First-principles data

We ran LAK on Si on Ti's site in a stack of monoclinic HfO2(010) between TiN(001) electrodes with 7.5 more O per nm² (in the electrode's outer plane at interface 1, at a site bonded to 5 N + 1 O, 9.4×10¹³ per cm²) (remark: one site in one model; another form of the defect shifts it differently; only its sign was checked against measurements) and found that its change in electron barrier height, ΔΦB,n (positive = higher EWF) is -0.04 eV. When C interstitial in an Ru(0001)/amorphous Al2O3/Ru(0001) stack (1.1 Å from the terminating plane of the electrode at interface 1, density per area 10.5×10¹³ cm⁻²) is calculated with DFT-PBEsol (remark: one site in one model; only its sign was checked against measurements), the change in electron barrier height, ΔΦB,n (positive = higher EWF) is 0.04 eV.